First-principles data

| Crystal | System | Method | Remark | Result |
|---|---|---|---|---|
| a-Al2O3 with a surface OH coverage of 7.2 per nm² | reaction C4H11O3Si* + H2 → Si(nBu)(OH)3 + H* at a full inhibitor layer of butyltrihydroxysilane (bound by Si(nBu)(OH)3 + OH* → SiC4H11O3* + H2O; 3.6 per nm²), 1.11 nm² supercell | r2SCAN+rVV10 | this method missed its lab check on layers' densities and losses; one patch of a glass that a learned potential made; the slab has a lower form | reaction barrier from the adsorbed state 2.19 eV; saddle-point energy relative to the isolated reactants 2.18 eV; reaction energy from the separated reactants to the adsorbed products 1.70 eV; energy of the separated products relative to the separated reactants 2.95 eV; desorption energy E_des of the gas-phase product 1.25 eV |
| amorphous HfO2 with 6.7 F per nm² | reaction Ru(tmm)(CO)3 → Ru(tmm)(CO)2* + CO (Ru(tmm)(CO)3 = tricarbonyl(trimethylenemethane)ruthenium) at a full inhibitor layer of aniline (bound by aniline → aniline*; 3.3 per nm²), 1.19 nm² cell | HSE06-D3(BJ)//r2SCAN+rVV10 | not checked against measurements; from a constrained structure, not a true saddle; one patch of a glass that a learned potential made; the slab has a lower form | saddle-point energy relative to the isolated reactants 1.97 eV; reaction barrier from the adsorbed state 2.59 eV; ETS(inhibited) − ETS(uninhibited), each at its best site 1.19 eV |
| bare tungsten(110) | reaction [C4H9S]* + SiH2(NEt2)2 → NEt2* + [C4H9S]SiH2(NEt2) (SiH2(NEt2)2 = bis(diethylamino)silane) at a full inhibitor layer of butanethiol (bound by BuSH → C4H9S* + ½ H2; 6.1 per nm²), 1.48 nm² supercell | rev-vdW-DF2//r2SCAN+rVV10 | not checked against measurements; from a constrained structure, not a true saddle | saddle-point energy relative to the isolated reactants 9.08 eV; reaction barrier from the adsorbed state 9.49 eV |
| clean TiN (100) facet | dimethylbis(methylcyclopentadienyl)hafnium adsorbed, supercell area 1.78 nm², p_gas = 10 Pa | transition-state theory on optB88-vdW//r2SCAN+rVV10 | not checked against measurements | log10 of the fractional coverage of physisorbed or chemisorbed intact molecules in equilibrium with the gas at 250 °C, not counting reactions -3.3 |
| bare Cu(111) | reaction Co(iPr-amd)2 → C16H33CoN4* + H* (by C-H scission; Co(iPr-amd)2 = bis(N,N'-diisopropylacetamidinato)cobalt), 1.48 nm² cell, gas at 10 Pa | transition-state theory on rev-vdW-DF2//r2SCAN+rVV10 | this method missed its lab check on sticking probabilities; a lower, reacted state exists; the adsorbed molecule has a nearly broken bond | Arrhenius activation energy at 250 °C, relative to the adsorbed state 0.78 eV; log10 k_fwd (k_fwd in s⁻¹, adsorbed reactant) at 250 °C 6.0 |
| bare Ru(0001) | reaction Ru(tmm)(CO)3 → Ru(tmm)(CO)2* + CO* (Ru(tmm)(CO)3 = tricarbonyl(trimethylenemethane)ruthenium) at a full inhibitor layer of acetone (bound by acetone → C3H5O* + ½ H2; 4.4 per nm²), 1.57 nm² cell | r2SCAN+rVV10 | not checked against measurements; the inhibitors move aside, over an unknown barrier; the top may be a constrained point on the way into the layer | saddle-point energy relative to the isolated reactants -0.25 eV; ETS(inhibited) − ETS(uninhibited), each at its best site 3.69 eV |
| a-SiO2 with a surface OH coverage of 4.1 per nm² | reaction O-H* + NiCp2 → O-Ni(C5H5)* + CpH (NiCp2 = bis(cyclopentadienyl)nickel) at a full inhibitor layer of (dimethylamino)trimethylsilane (bound by SiMe3(NMe2) + H* → SiC3H9* + C2H7N; 2.8 per nm²), 1.45 nm² supercell | rev-vdW-DF2//r2SCAN+rVV10 | not checked against measurements; one patch of a glass that a learned potential made; the slab has a lower form | saddle-point energy relative to the isolated reactants 2.46 eV; reaction barrier from the adsorbed state 2.94 eV; ETS(inhibited) − ETS(uninhibited), each at its best site 2.18 eV; reaction energy from the separated reactants to the adsorbed products 1.61 eV; energy of the separated products relative to the separated reactants 1.26 eV |